DFT results

| formula | case | functional | remark | result |
|---|---|---|---|---|
| NH<sub>3</sub> adsorbate on Mo(111) | - | optB88-vdW//rev-vdW-DF2 | the same calculation in rev-vdW-DF2 missed its lab check on binding energies | ΔG of adsorption at 200 °C and a pressure of 10 Pa, harmonic adsorbate model 0.00 eV; ΔG of adsorption at 300 °C and a pressure of 10 Pa, harmonic adsorbate model 0.21 eV; ΔG of adsorption at 400 °C and a pressure of 10 Pa, harmonic adsorbate model 0.42 eV |
| N_Se–V_Se complex with both defects in the same Se plane of free-standing monolayer 2H-MoSe<sub>2</sub> | - | dielectric-dependent range-separated hybrid r2SCAN | such values missed their lab check | (+1/0) CTL above the VBM 0.16 eV; donor ionization energy (+1/0) 2.28 eV; position of the +1/0 defect transition level relative to E<sub>vac</sub> -5.83 eV; acceptor ionization energy (0/-1) 1.08 eV; (0/-1) CTL below the CBM 1.35 eV; position of the 0/-1 defect transition level relative to E<sub>vac</sub> -4.90 eV |
| aqueous C2H5NO2 | singlet, protonated at O on N and amide N; ligand, in any protonation state: acetohydroxamate | B3LYP-D4/C-PCM with no outer waters | - | highest ν<sub>harm</sub> 3619 cm⁻¹ |
| gas-phase ion-pair formation e⁻ + SiH3(NHtBu) → SiH3⁻ + NHtBu⁺ (rearranged) + e⁻ | - | CCSD(T)//ωB97X-D3(BJ) | not checked against measurements | thermochemical reaction threshold ΔE(0 K) 7.77 eV |
| bare TiN(100) | trichloro(cyclopentadienyl)hafnium adsorbed, 1.16 nm² cell | RPBE//r2SCAN+rVV10 | not checked against measurements | adsorption energy for molecular (undissociated) adsorption, negative if favorable -0.16 eV |
| B-doped 4H-SiC (P6₃mc, 0.781% of Si sites substituted, 3.8×10²⁰ cm⁻³) | periodically repeated neutral dopants, h site coordinated by 4 C, r2SCAN lattice constants of the pristine host, site symmetry 3m, no SOC | r²SCAN | not checked against measurements; another form is close in energy, and other methods may prefer it | v<sub>doped</sub>/v<sub>undoped</sub> (band velocity at the Fermi surface, supercell folding corrected) 1.02; unfolded-band spectral weight at k<sub>F</sub> 73 %; boron admixture in the band at the Fermi energy 1.3 %; host band weight on the substitution site before doping (at the Fermi surface) 0.2 % |
| gas-phase dissociative ionization e⁻ + InMe(NMe2)2 → In(NMe2)2 + CH3⁺ + 2 e⁻ | - | ωB97M-V//ωB97X-D3(BJ) | not checked against measurements | thermochemical reaction threshold ΔE(0 K) 12.46 eV |
| gas-phase dissociative electron attachment e⁻ + ZrCp2Me2 → ZrCp2Me⁻ + CH3 | - | ωB97M-V//ωB97X-D3(BJ) | not checked against measurements; a ground state's spin is unsure | thermochemical reaction threshold ΔE(0 K) 2.46 eV |
| a-Al<sub>2</sub>O<sub>3</sub> with an OH site density of 7.2 sites/nm² | reaction O-H* + SiPh(OMe)3 → O-SiPh(OMe)2* + MeOH (SiPh(OMe)3 = trimethoxy(phenyl)silane), 2.22 nm² slab cell, gas phase at 10 Pa | transition-state theory on optB88-vdW//r2SCAN+rVV10 | not checked against measurements; one patch of a glass that a learned potential made; the slab has a lower form; with estimated vibrations | E<sub>a</sub>,des of the gaseous product at 250 °C (Arrhenius) 0.74 eV; log10(k<sub>des</sub>/s⁻¹) of the gaseous product at 250 °C 9.4 |
| the reaction cyclo[C(CH(CH2)2)CHCC(CH3)(O)CHCH]* → cyclo[C(CH(CH2)2)CCHC(CH3)(O)CCH]* + H* on Ru(10-15) | - | RPBE//rev-vdW-DF2 | not checked against measurements | surface reaction energy ΔE, each adsorbate in its own cell 0.09 eV |
| interstitial chlorine in low-density amorphous InGaZnO<sub>4</sub> (5.24 g/cm³) | site with chloride when q = -1, Cl–Zn bond lengths 2.31 and 2.36 Å, n-type limit with E<sub>F</sub> at the CBM, vs. 1/2 Cl<sub>2</sub> | HSE | a learned potential made the glass; not checked against measurements; one site in one model | defect formation energy E^f[X^q] for q = -1 -1.59 eV |
| CCHCHC* → CHCHC* + C* step on silicon-terminated C54-TiSi<sub>2</sub>(111) | - | harmonic transition-state theory on RPBE//rev-vdW-DF2 | the surface itself rearranges; a much lower path may exist | log10 of the forward rate constant in s⁻¹ at 200 °C -0.1; log10 of the forward rate constant in s⁻¹ at 300 °C 2.3; log10 of the forward rate constant in s⁻¹ at 400 °C 3.9; log10 k<sub>b</sub> (s⁻¹ per site, unit coverages) at 300 °C 1.9 |
| cuprite Cu<sub>2</sub>O | complex formed by a Na-for-Cu substitution and H in an interstitial position, net charge 0, C1 with pseudo-Cs symmetry | HSE06 at r2SCAN's lattice | - | average H–Cu bond length over 3 bonds to the defect H 1.769 angstrom |
| the reaction SiHI2* → SiI2* + H* on Si-terminated TaSi2(10-12) | - | rev-vdW-DF2 | this method missed its lab check | activation energy from the adsorbed reactant 0.24 eV |
| transition state for the gas-phase reaction of HfI<sub>4</sub> with SiF(OH)(OSiH<sub>3</sub>)<sub>2</sub> to give Hf(OSiF(OSiH<sub>3</sub>)<sub>2</sub>)I3 and HI | singlet path; second reactant: a molecular model of a silanol beside a fluoride; surface modeled: silica | ωB97X-D3(BJ) | another of the model's groups binds in the highest saddle, which may lie too low | unsigned imaginary frequency ν<sub>i</sub> 758 cm⁻¹; length of the additional Hf-O bond between the two reactants 2.35 angstrom; Mayer bond order of the additional Hf–O bond between the two reactants 0.28; sum of Hirshfeld atomic charges Σq over the fragment from reactant 1 0.07 e |
| gas-phase reaction V(NtBu)(NMe2)3 → V(NtBu)(NMe2)2 + NMe2 | - | CCSD(T)//PBE0-D3(BJ) | not checked against measurements | bond dissociation enthalpy at 298 K 308.8 kJ mol⁻¹ |